DFT results

* TlBSe3 (Cc): DFT (r2SCAN) largest Pockels coefficient 8.71 pm/V, largest n3r 192 pm/V, largest n3r over the permittivity along the field 9.94 pm/V
* double perovskite Sr2FeSbO6 (P2_1/c), at 600 K: r²SCAN+U frequency below which heat is carried (50%) 89 cm-1, frequency below which heat is carried (90%) 377 cm-1
* PtAlO4 (I4_1md): DFT (r2SCAN) states at Fermi level with spin-orbit coupling 0.17 per eV per atom, cohesive energy with spin-orbit coupling 5.05 eV/atom
* CuInZrSeS2 (Cmcm), electrons: HSE06 + spin-orbit coupling highest power factor over relaxation time (300 K) 26 ×10¹⁰ W/(m K² s), highest power factor over relaxation time (600 K) 50 ×10¹⁰ W/(m K² s), highest power factor over relaxation time (900 K) 69 ×10¹⁰ W/(m K² s)
* RhGeS (P2_1): DFT (r2SCAN) (remark: signs depend on the cell's orientation) piezoelectric strain coefficient (d14) -0.4 pC/N, piezoelectric strain coefficient (d16) -1.0 pC/N, piezoelectric strain coefficient (d21) -0.3 pC/N, piezoelectric strain coefficient (d22) -0.6 pC/N, piezoelectric strain coefficient (d23) 0.3 pC/N, piezoelectric strain coefficient (d25) 1.9 pC/N
* Ba3Mg2Sb4 (C2/m): r²SCAN+rVV10 vibrational free energy (50 K) 20 meV/atom, vibrational free energy (100 K) 13 meV/atom, vibrational free energy (200 K) -15 meV/atom, vibrational free energy (298 K) -55 meV/atom, vibrational free energy (600 K) -222 meV/atom, vibrational free energy (1000 K) -502 meV/atom
* iron borate (Pnma): r²SCAN+U highest phonon frequency 1366 cm-1, highest longitudinal phonon frequency at gamma 1366 cm-1, mean phonon frequency 534 cm-1, Debye temperature of the mean phonon frequency 1024 K, widest phonon gap 232 cm-1, zero point energy 99.2 meV/atom [observed: FeBO3 (R-3c): Debye temperature 830.2 K (single crystal, 298 K, from elastic constants, Hill average from single-crystal elastic constants, Brillouin scattering)]
* AgCdGaTe3 (Cm): HSE06 + spin-orbit coupling undoped conductivity over relaxation time (third, 300 K) 3.4e-06 ×10¹⁸ per Ω m s, undoped conductivity over relaxation time (third, 600 K) 0.0040 ×10¹⁸ per Ω m s, undoped conductivity over relaxation time (third, 900 K) 0.050 ×10¹⁸ per Ω m s
* aluminum antimonate (I4_1md): DFT (r2SCAN) isochoric specific heat at 298 K 0.475 J/(g K)
* GaAlTeO6 (P4_2nm): DFT (r2SCAN) mean phonon frequency (Ga) 241 cm-1, mean phonon frequency (Al) 406 cm-1, mean phonon frequency (Te) 271 cm-1, mean phonon frequency (O) 513 cm-1
* Pd3S (Cmcm), negative charge carriers (e⁻): r²SCAN + spin-orbit coupling (remark: The undoped crystal's own electrons and holes change the coefficient by 10 μV/K or more up to 10²¹ per cm³ at 300 K, up to 10²¹ at 600 K and up to 10²¹ at 900 K, and the second set's often at heavier doping and lower temperature too. Those values, of which some even have their sign reversed, hang on the overlap, and on giving electrons and holes the same relaxation time. r2SCAN can close a real gap. HSE06 gives these bands no gap) Seebeck coefficient at 600 K (doping 1e+18 per cm³) -6 μV/K, Seebeck coefficient at 600 K (doping 1e+19 per cm³) -6 μV/K, Seebeck coefficient at 600 K (doping 1e+20 per cm³) -8 μV/K, Seebeck coefficient at 600 K (doping 1e+21 per cm³) -20 μV/K
* Na2HgO2 (I4/mmm): DFT (r2SCAN) electronic permittivity 3.45, ionic permittivity 2.88, refractive index 1.86, birefringence 0.185, reflectance below the gap 0.090, electronic polarisability 8.19 Å³ per formula unit
* strontium pyrotantalate (Fd-3m), p-type carriers: r²SCAN + spin-orbit coupling Seebeck coefficient at 900 K (doping 1e+18 per cm³) 799 μV/K, Seebeck coefficient at 900 K (doping 1e+19 per cm³) 601 μV/K, Seebeck coefficient at 900 K (doping 1e+20 per cm³) 403 μV/K, Seebeck coefficient at 900 K (doping 1e+21 per cm³) 207 μV/K
* GdBi2O4Br (P4/mmm): DFT (r2SCAN) energy above hull 0.0 meV/atom, cohesive energy 4.79 eV/atom, density 8.43 g/cm³, formation energy with spin-orbit coupling -2.023 eV/atom
* BaAl2O(BO3)2 (R32): DFT (r2SCAN) (remark: signs depend on the cell's orientation) piezoelectric strain coefficient (d11) -2.7 pC/N, piezoelectric strain coefficient (d14) 11.7 pC/N
* MgZnSnF6 (P312): DFT (r2SCAN) largest longitudinal e 0.38 C/m², largest longitudinal d 10.0 pC/N, largest shear d 21.9 pC/N, size of hydrostatic d 0.0 pC/N, largest longitudinal g 50.7 mV m/N, largest thickness coupling k2 0.6 %